{"compound": "tetragonal Cr-Cu-Al compound CrCuAl", "space_group": "No. 129", "method": "PBEsol", "formation energy [eV per atom]": -0.17}
{"compound": "Hg2SiTe4", "space_group": "I-42m", "method": "HSE06", "formation energy [eV per atom]": -0.21}
{"compound": "orthorhombic ordered Mg0.125Zn0.875Se0.125Te0.875", "space_group": "No. 25", "method": "optPBE-vdW", "formation energy [eV per atom]": -0.56}
{"compound": "cubic rhodium nickel platinum germanide (Rh4NiPt3Ge4)", "space_group": "No. 215", "method": "optB86b-vdW", "formation energy [eV per atom]": -0.37}
{"compound": "C54 titanium digermanide", "method": "SevenNet-0 (machine-learned potential)", "formation energy [eV per atom]": -0.47}
{"compound": "monoclinic hafnium trisulfide (HfS3)", "space_group": "No. 11", "method": "rev-vdW-DF2", "formation energy [eV per atom]": -1.39}
{"compound": "TaReSi", "space_group": "P-62m", "method": "r2SCAN+SOC", "formation energy [eV per atom]": -0.51}
{"compound": "In4Se3S", "space_group": "P2/m", "method": "r2SCAN+D3(BJ)", "formation energy [eV per atom]": -0.69}
{"compound": "triclinic Cs2Hg3Ge2S8", "space_group": "No. 2", "method": "PBEsol", "formation energy [eV per atom]": -0.58}
{"compound": "tetragonal ordered Ga0.2Al0.8N", "space_group": "No. 82", "method": "HSE06", "formation energy [eV per atom]": -1.35}
{"compound": "chalcopyrite silver aluminum selenide", "method": "HSE06", "formation energy [eV per atom]": -0.78}
{"compound": "orthorhombic lanthanum(III) telluride (La2Te3)", "space_group": "No. 70", "method": "r2SCAN", "formation energy [eV per atom]": -1.84, "experiment": "La2Te3 (I-43d): formation enthalpy = -187.5 kcal/mol (298 K)"}
{"compound": "monoclinic Ca-Rh-Sn compound Ca3RhSn3", "space_group": "No. 12", "method": "PBEsol", "formation energy [eV per atom]": -0.71}
{"compound": "orthorhombic Ba-Al compound Ba3Al4", "space_group": "No. 71", "method": "PBEsol", "formation energy [eV per atom]": -0.14}
{"compound": "YLuInSc3Pd6", "space_group": "Imm2", "method": "r2SCAN", "formation energy [eV per atom]": -0.88}
{"compound": "orthorhombic ordered In0.8Ga0.2As0.8Sb0.2", "space_group": "No. 44", "method": "HSE06", "remark": "doubtful: it includes the strain energy of another functional's geometry", "formation energy [eV per atom]": -0.32}